Computed values

| compound | case | method | remark | result |
|---|---|---|---|---|
| Ga vacancy near the interface between Al2SiO5 and GaN(0001) | 4.1 Å into the GaN from interface 2, the N face, (000-1), of GaN against Al2SiO5, at a site bonded to 4 N | HISS | one site in one model; a nearby site is lower; a lower state of another sort isn't counted; the same calculation in HSE06 missed its lab check | transition level above valence band of GaN (-2/-3) 2.73 eV |
| oxygen vacancy with an added hydrogen atom near the interface of SiO2 deposited on the polar faces of GaN | 1.2 Å into the amorphous SiO2 from interface 1, the Ga face, (0001), of GaN against SiO2 | HISS | one site in one model; includes a wider rearrangement of the stack; the same calculation in HSE06 missed its lab check | transition level above valence band of GaN (+1/-1) 3.47 eV |
| an O vacancy with added F near the interface of Al2O3 on GaN(0001) | 1.1 Å into the amorphous Al2O3 from interface 1, the Ga face, (0001), of GaN against Al2O3 | DFT-r2SCAN | one site in one model; one charge is only metastable; its depth differs with its charge; the same calculation in HSE06 missed its lab check | transition level above valence band of GaN (0/-1) 2.54 eV |
| N-vacancy defect near the interface between Si3N4 and GaN(1-100) | 1.6 Å into the GaN from interface 2, at a site bonded to 4 Ga | TASK | one site in one model; one charge is only metastable; the same calculation in HSE06 missed its lab check | transition level above valence band of GaN (-1/-2) 3.85 eV |
| Ga vacancy near the interface between HfO2 and GaN(0001) | 6.1 Å into the GaN from interface 1, the Ga face, (0001), of GaN against HfO2, at a site bonded to 4 N | HISS | one site in one model; a metastable level in HSE06; the defect moves or rebonds away from this site; the same calculation in HSE06 missed its lab check | transition level above valence band of GaN (+3/+2) 1.86 eV |
| V_Ga near the interface of pseudomorphic Al0.25Ga0.75N on GaN(0001) | 6.2 Å into the GaN from interface 1, the Ga face, (0001), of GaN against Al0.25Ga0.75N, at a site bonded to 4 N | DFT-HSE06 | one site in one model; a metastable level; a broken-symmetry spin state; this method missed its lab check | transition level above valence band of GaN (+1/0) 0.72 eV; transition level below conduction band of GaN (+1/0) 2.49 eV; transition level above valence band of Al0.25Ga0.75N (+1/0) 0.99 eV; transition level below conduction band of Al0.25Ga0.75N (+1/0) 2.73 eV |
| N vacancy near the heterointerface of Al0.5Ga0.5N grown pseudomorphically on GaN(0001) | 3.5 Å into the Al0.5Ga0.5N from interface 1, the Ga face, (0001), of GaN against Al0.5Ga0.5N, at a site bonded to 2 Al + 2 Ga | DFT-HSE06 | one site in one model; this method missed its lab check | transition level above valence band of GaN (+3/+1) 0.63 eV; transition level below conduction band of GaN (+3/+1) 2.58 eV; transition level above valence band of Al0.5Ga0.5N (+3/+1) 0.92 eV; transition level below conduction band of Al0.5Ga0.5N (+3/+1) 3.23 eV |